r2SCAN on HSE06 geometries run on β-Si3N4, Pb_Si center, charge -1, spin 1/2, about Cs symmetry, nucleus: N with 2 Si at 1.65 to 1.66 Å and 1 Pb at 2.15 Å, 2.15 Å from the atom with the most spin, mean of 2 alike (remark: this charge is never the stable one; in a test radical the isotropic part was over 25% off the all-electron value) finished: ¹⁴N Fermi contact hyperfine constant = 66.4 MHz, ¹⁴N anisotropic hyperfine constant b (A∥ = a + 2b) = 9.46 MHz